Simulation summary

Calculations on the (11-20) face of rhombohedral AuCoO₂ in R-3m, no. 166 (10.0 Å slab) with r²SCAN yield a work function of 4.92 eV. Calculations on the (110) surface of K2IrCl2Br4 in C2/m (11.5 Å film) with PBEsol yield a work function of 5.86 eV. With HSE06, we obtain for the (001) face of tetragonal PtCu in I4₁/amd, no. 141 (3.8 Å slab) a work function of 5.20 eV. With HSE06, we obtain for the (100) face of tetragonal SrCuGa₂Al in I-4m2, no. 119 (8.4 Å slab) a work function of 3.72 eV. Calculations on the (110) face of rock-salt scandium monoselenide (3.8 Å slab) with HISS yield a work function of 3.04 eV. With PBEsol, we obtain for a film, in (100) orientation, of CaIr₂GaSi (thickness ≈ 8 Å, indices referred to the ordered cell, Eu substituted for the outermost Ca) a work function of 4.15 eV. With HSE06, we obtain for the (110) face of cubic MgYCu₂ in Fm-3m, no. 225 (7.0 Å slab) a work function of 3.04 eV. Calculations on the (110) face of tetragonal Rh₄PtGa₅ in P4/mmm, no. 123 (8.3 Å slab) with HSEsol yield a work function of 4.84 eV. Calculations on a sheet of TaTe3 in P21/m (1 layer) with r2SCAN+D3(BJ)-ATM+SOC yield a work function of 4.45 eV. With HISS, we obtain for the (110) face of orthorhombic CaPd₂Sb in Pnma, no. 62 (7.8 Å slab) a work function of 4.30 eV. With PBEsol, we obtain for the (10-10) surface of Sc3ZnGa3Ge2 in P-62m (11.8 Å film) a work function of 3.46 eV. With HSE06, we obtain for the (010) surface of Au2Zn3 in Fdd2 (13.2 Å film) a work function of 4.48 eV.